Relaxed structures from a DFT study of HCN adsorbed on Al-terminated D023-ZrAl3(110)

They can include metastable forms and reference structures, such as a clean host or a free molecule. Learned potentials proposed many of the starting structures, and made any amorphous part.

A slab (Al66CHNZr18), relaxed in rev-vdW-DF2 with the first 48 atoms held:
87
Lattice="12.1265 0 0 -0.2084 12.1247 0 0 0 22.5" pbc="T T F"
Al 6.063 0 6
Al 0.993 1.01 6
Al 8.05 2.021 6
Al 2.979 3.031 6
Al 10.036 4.042 6
Al 4.966 5.052 6
Al -0.104 6.062 6
Al 6.952 7.073 6
Al 1.882 8.083 6
Al 8.938 9.094 6
Al 3.869 10.104 6
Al 10.925 11.114 6
Al 3.529 0.505 7.417
Zr 10.662 1.439 7.417
Zr 5.437 2.602 7.417
Al 0.444 3.537 7.417
Al 7.502 4.546 7.417
Zr 2.508 5.481 7.417
Zr 9.41 6.644 7.417
Al 4.416 7.579 7.417
Al 11.474 8.588 7.417
Zr 6.481 9.523 7.417
Zr 1.256 10.685 7.417
Al 8.389 11.62 7.417
Al 6.063 0 8.834
Al 0.993 1.01 8.834
Al 8.05 2.021 8.834
Al 2.979 3.031 8.834
Al 10.036 4.042 8.834
Al 4.966 5.052 8.834
Al -0.104 6.062 8.834
Al 6.952 7.073 8.834
Al 1.882 8.083 8.834
Al 8.938 9.094 8.834
Al 3.869 10.104 8.834
Al 10.925 11.114 8.834
Zr 3.451 0.581 10.25
Al 10.584 1.516 10.25
Al 5.515 2.525 10.25
Zr 0.522 3.46 10.25
Zr 7.423 4.623 10.25
Al 2.43 5.558 10.25
Al 9.488 6.567 10.25
Zr 4.495 7.502 10.25
Zr 11.396 8.665 10.25
Al 6.403 9.599 10.25
Al 1.334 10.608 10.25
Zr 8.467 11.543 10.25
Al 6.067 0.017 11.588
Al 8.037 2.019 11.588
Al 10.038 4.036 11.59
Al -0.1 6.07 11.61
Al 1.877 8.085 11.63
Al 3.866 10.107 11.599
Al 0.991 1.001 11.71
Al 4.994 5.073 11.707
Al 6.958 7.068 11.717
Al 8.969 9.098 11.725
Al 10.922 11.079 11.727
Al 2.934 3.001 11.773
Zr 10.62 1.408 13.032
Zr 2.51 5.52 13.011
Zr 6.502 9.565 13.035
Zr 5.395 2.647 13.119
Zr 9.448 6.618 13.072
Zr 1.278 10.668 13.092
Al 0.448 3.44 13.228
Al 4.513 7.578 13.303
Al 7.449 4.618 13.394
Al 11.487 8.58 13.416
Al 3.431 0.6 13.472
Al 8.459 11.546 13.452
Al 6.05 0.028 14.248
Al 8.019 2.017 14.245
Al 10.019 3.975 14.254
Al 12.003 5.9 14.339
Al 3.919 10.114 14.264
Al 2.015 8.055 14.383
Al 0.96 1.051 14.53
Al 4.94 5.13 14.527
Al 6.949 7.091 14.516
Al 8.98 9.085 14.549
Al 10.922 11.075 14.554
Al 2.79 3.234 14.765
N 1.628 6.245 15.038
C 2.581 5.239 15.363
H 3.264 5.514 16.199

A slab (Al66CHNZr18), relaxed in rev-vdW-DF2 with the first 48 atoms held:
87
Lattice="12.1265 0 0 -0.2084 12.1247 0 0 0 22.5" pbc="T T F"
Al 6.063 0 6
Al 0.993 1.01 6
Al 8.05 2.021 6
Al 2.979 3.031 6
Al 10.036 4.042 6
Al 4.966 5.052 6
Al -0.104 6.062 6
Al 6.952 7.073 6
Al 1.882 8.083 6
Al 8.938 9.094 6
Al 3.869 10.104 6
Al 10.925 11.114 6
Al 3.529 0.505 7.417
Zr 10.662 1.439 7.417
Zr 5.437 2.602 7.417
Al 0.444 3.537 7.417
Al 7.502 4.546 7.417
Zr 2.508 5.481 7.417
Zr 9.41 6.644 7.417
Al 4.416 7.579 7.417
Al 11.474 8.588 7.417
Zr 6.481 9.523 7.417
Zr 1.256 10.685 7.417
Al 8.389 11.62 7.417
Al 6.063 0 8.834
Al 0.993 1.01 8.834
Al 8.05 2.021 8.834
Al 2.979 3.031 8.834
Al 10.036 4.042 8.834
Al 4.966 5.052 8.834
Al -0.104 6.062 8.834
Al 6.952 7.073 8.834
Al 1.882 8.083 8.834
Al 8.938 9.094 8.834
Al 3.869 10.104 8.834
Al 10.925 11.114 8.834
Zr 3.451 0.581 10.25
Al 10.584 1.516 10.25
Al 5.515 2.525 10.25
Zr 0.522 3.46 10.25
Zr 7.423 4.623 10.25
Al 2.43 5.558 10.25
Al 9.488 6.567 10.25
Zr 4.495 7.502 10.25
Zr 11.396 8.665 10.25
Al 6.403 9.599 10.25
Al 1.334 10.608 10.25
Zr 8.467 11.543 10.25
Al 6.076 0.012 11.593
Al 8.059 2.035 11.579
Al 10.045 4.043 11.584
Al -0.102 6.065 11.587
Al 1.913 8.079 11.581
Al 3.88 10.124 11.607
Al 1.002 1.016 11.718
Al 2.956 3.011 11.712
Al 4.952 5.03 11.662
Al 8.928 9.095 11.705
Al 10.909 11.095 11.726
Al 6.917 7.051 11.778
Zr 10.651 1.453 13.046
Zr 5.45 2.608 13.026
Zr 2.475 5.465 13.049
Zr 9.429 6.64 13.073
Zr 6.463 9.54 13.095
Zr 1.297 10.651 13.06
Al 4.382 7.454 13.236
Al 7.445 4.581 13.347
Al 11.411 8.654 13.349
Al 3.462 0.624 13.373
Al 0.51 3.451 13.421
Al 8.46 11.561 13.424
Al 8.049 2.015 14.232
Al 10.039 4.031 14.243
Al 11.996 6.029 14.243
Al 1.752 8.057 14.243
Al 6.055 0.07 14.254
Al 3.807 10.272 14.357
Al 1.005 0.997 14.547
Al 4.944 5.031 14.471
Al 9.01 9.092 14.511
Al 10.944 11.113 14.531
Al 2.979 3.024 14.552
N 4.854 8.734 14.61
Al 7.145 6.975 14.708
C 6.008 8.471 15.3
H 6.187 9.093 16.195

A slab (Al66CHNZr18), relaxed in rev-vdW-DF2 with the first 48 atoms held:
87
Lattice="12.1265 0 0 -0.2084 12.1247 0 0 0 22.5" pbc="T T F"
Al 6.063 0 6
Al 0.993 1.01 6
Al 8.05 2.021 6
Al 2.979 3.031 6
Al 10.036 4.042 6
Al 4.966 5.052 6
Al -0.104 6.062 6
Al 6.952 7.073 6
Al 1.882 8.083 6
Al 8.938 9.094 6
Al 3.869 10.104 6
Al 10.925 11.114 6
Al 3.529 0.505 7.417
Zr 10.662 1.439 7.417
Zr 5.437 2.602 7.417
Al 0.444 3.537 7.417
Al 7.502 4.546 7.417
Zr 2.508 5.481 7.417
Zr 9.41 6.644 7.417
Al 4.416 7.579 7.417
Al 11.474 8.588 7.417
Zr 6.481 9.523 7.417
Zr 1.256 10.685 7.417
Al 8.389 11.62 7.417
Al 6.063 0 8.834
Al 0.993 1.01 8.834
Al 8.05 2.021 8.834
Al 2.979 3.031 8.834
Al 10.036 4.042 8.834
Al 4.966 5.052 8.834
Al -0.104 6.062 8.834
Al 6.952 7.073 8.834
Al 1.882 8.083 8.834
Al 8.938 9.094 8.834
Al 3.869 10.104 8.834
Al 10.925 11.114 8.834
Zr 3.451 0.581 10.25
Al 10.584 1.516 10.25
Al 5.515 2.525 10.25
Zr 0.522 3.46 10.25
Zr 7.423 4.623 10.25
Al 2.43 5.558 10.25
Al 9.488 6.567 10.25
Zr 4.495 7.502 10.25
Zr 11.396 8.665 10.25
Al 6.403 9.599 10.25
Al 1.334 10.608 10.25
Zr 8.467 11.543 10.25
Al 8.056 2.009 11.566
Al 10.037 4.047 11.588
Al -0.09 6.065 11.587
Al 1.88 8.07 11.585
Al 3.866 10.103 11.588
Al 6.062 0.004 11.665
Al 0.991 1.013 11.709
Al 2.962 3 11.749
Al 6.944 7.088 11.723
Al 8.932 9.13 11.732
Al 10.89 11.112 11.725
Al 4.999 5.083 11.751
Zr 5.495 2.596 13.008
Zr 9.445 6.676 13.036
Zr 1.224 10.647 13.027
Zr 10.647 1.467 13.079
Zr 2.541 5.455 13.102
Zr 6.443 9.558 13.104
Al 3.44 0.505 13.227
Al 7.468 4.693 13.303
Al 0.511 3.475 13.414
Al 4.487 7.511 13.442
Al 11.395 8.663 13.439
Al 8.347 11.655 13.482
Al 8.052 2.199 14.223
Al 10.047 4.108 14.246
Al -0.08 6.07 14.242
Al 1.879 8.063 14.241
Al 3.798 10.097 14.252
Al 5.847 0.062 14.471
Al 1.048 1 14.522
Al 10.889 11.118 14.546
Al 6.961 7.059 14.559
Al 8.931 9.139 14.553
Al 3.077 2.948 14.655
Al 5.024 4.914 14.702
N 4.956 2.973 15.184
C 5.942 1.946 15.293
H 6.691 2.13 16.099

A slab (Al66CHNZr18), relaxed in rev-vdW-DF2 with the first 48 atoms held:
87
Lattice="12.1265 0 0 -0.2084 12.1247 0 0 0 22.5" pbc="T T F"
Al 6.063 0 6
Al 0.993 1.01 6
Al 8.05 2.021 6
Al 2.979 3.031 6
Al 10.036 4.042 6
Al 4.966 5.052 6
Al -0.104 6.062 6
Al 6.952 7.073 6
Al 1.882 8.083 6
Al 8.938 9.094 6
Al 3.869 10.104 6
Al 10.925 11.114 6
Al 3.529 0.505 7.417
Zr 10.662 1.439 7.417
Zr 5.437 2.602 7.417
Al 0.444 3.537 7.417
Al 7.502 4.546 7.417
Zr 2.508 5.481 7.417
Zr 9.41 6.644 7.417
Al 4.416 7.579 7.417
Al 11.474 8.588 7.417
Zr 6.481 9.523 7.417
Zr 1.256 10.685 7.417
Al 8.389 11.62 7.417
Al 6.063 0 8.834
Al 0.993 1.01 8.834
Al 8.05 2.021 8.834
Al 2.979 3.031 8.834
Al 10.036 4.042 8.834
Al 4.966 5.052 8.834
Al -0.104 6.062 8.834
Al 6.952 7.073 8.834
Al 1.882 8.083 8.834
Al 8.938 9.094 8.834
Al 3.869 10.104 8.834
Al 10.925 11.114 8.834
Zr 3.451 0.581 10.25
Al 10.584 1.516 10.25
Al 5.515 2.525 10.25
Zr 0.522 3.46 10.25
Zr 7.423 4.623 10.25
Al 2.43 5.558 10.25
Al 9.488 6.567 10.25
Zr 4.495 7.502 10.25
Zr 11.396 8.665 10.25
Al 6.403 9.599 10.25
Al 1.334 10.608 10.25
Zr 8.467 11.543 10.25
Al 6.066 -0.001 11.585
Al 8.055 2.041 11.564
Al -0.091 6.076 11.566
Al 1.881 8.09 11.588
Al 3.86 10.096 11.583
Al 1.002 1.016 11.713
Al 2.97 3.024 11.706
Al 10.054 4.035 11.675
Al 4.979 5.066 11.712
Al 6.94 7.061 11.719
Al 8.945 9.106 11.715
Al 10.902 11.089 11.714
Zr 5.448 2.586 13.034
Zr 9.432 6.63 13.044
Zr 6.455 9.527 13.046
Zr 10.62 1.431 13.074
Zr 2.516 5.515 13.053
Zr 1.236 10.698 13.079
Al 0.527 3.594 13.285
Al 11.417 8.638 13.341
Al 3.474 0.587 13.369
Al 7.43 4.584 13.379
Al 4.482 7.524 13.411
Al 8.455 11.507 13.429
Al 8.009 1.943 14.182
Al -0.076 6.152 14.233
Al 1.893 8.112 14.243
Al 3.855 10.12 14.241
Al 5.84 12.107 14.239
Al 3.038 3.058 14.509
Al 9.868 4.286 14.481
Al 4.996 5.063 14.539
Al 6.946 7.067 14.541
Al 8.939 9.059 14.536
Al 10.909 11.004 14.539
Al 1.038 0.958 14.674
N 11.932 2.407 14.659
C 10.713 2.704 15.249
H 10.425 2.079 16.109

A slab (Al66CHNZr18), relaxed in rev-vdW-DF2 with the first 48 atoms held:
87
Lattice="12.1265 0 0 -0.2084 12.1247 0 0 0 22.5" pbc="T T F"
Al 6.063 0 6
Al 0.993 1.01 6
Al 8.05 2.021 6
Al 2.979 3.031 6
Al 10.036 4.042 6
Al 4.966 5.052 6
Al -0.104 6.062 6
Al 6.952 7.073 6
Al 1.882 8.083 6
Al 8.938 9.094 6
Al 3.869 10.104 6
Al 10.925 11.114 6
Al 3.529 0.505 7.417
Zr 10.662 1.439 7.417
Zr 5.437 2.602 7.417
Al 0.444 3.537 7.417
Al 7.502 4.546 7.417
Zr 2.508 5.481 7.417
Zr 9.41 6.644 7.417
Al 4.416 7.579 7.417
Al 11.474 8.588 7.417
Zr 6.481 9.523 7.417
Zr 1.256 10.685 7.417
Al 8.389 11.62 7.417
Al 6.063 0 8.834
Al 0.993 1.01 8.834
Al 8.05 2.021 8.834
Al 2.979 3.031 8.834
Al 10.036 4.042 8.834
Al 4.966 5.052 8.834
Al -0.104 6.062 8.834
Al 6.952 7.073 8.834
Al 1.882 8.083 8.834
Al 8.938 9.094 8.834
Al 3.869 10.104 8.834
Al 10.925 11.114 8.834
Zr 3.451 0.581 10.25
Al 10.584 1.516 10.25
Al 5.515 2.525 10.25
Zr 0.522 3.46 10.25
Zr 7.423 4.623 10.25
Al 2.43 5.558 10.25
Al 9.488 6.567 10.25
Zr 4.495 7.502 10.25
Zr 11.396 8.665 10.25
Al 6.403 9.599 10.25
Al 1.334 10.608 10.25
Zr 8.467 11.543 10.25
Al 6.07 0.005 11.592
Al 8.047 2.02 11.589
Al 10.037 4.047 11.601
Al 12.018 6.064 11.612
Al 1.888 8.091 11.6
Al 3.884 10.107 11.582
Al 1.002 1.034 11.716
Al 2.963 3.009 11.711
Al 4.99 5.081 11.733
Al 6.959 7.074 11.708
Al 8.954 9.102 11.727
Al 10.907 11.102 11.715
Zr 10.641 1.436 13.047
Zr 1.278 10.69 13.037
Zr 5.424 2.623 13.074
Zr 2.492 5.519 13.059
Zr 9.438 6.628 13.091
Zr 6.481 9.547 13.054
Al 3.463 0.587 13.349
Al 4.43 7.645 13.299
Al 11.383 8.66 13.343
Al 0.51 3.436 13.396
Al 7.465 4.603 13.368
Al 8.456 11.553 13.422
Al 6.082 0.042 14.249
Al 8.044 2.023 14.25
Al 10.049 3.997 14.267
Al 1.843 8.377 14.325
Al 3.915 10.239 14.251
Al -0.065 5.975 14.353
Al 0.987 0.999 14.536
Al 2.962 2.958 14.534
Al 6.89 7.05 14.53
Al 4.905 5.073 14.605
Al 8.947 9.102 14.571
Al 10.917 11.105 14.556
N 1.632 6.611 14.953
C 3.069 6.59 14.951
H 3.571 6.873 15.892
